Computed values

Pb₃NiHo₅ (P6₃/mcm, no. 193) by r²SCAN -> formation energy -0.7 eV per atom
Sr2Ag4GeSb3 (P-4m2) by r2SCAN+rVV10 -> formation energy -0.5 eV per atom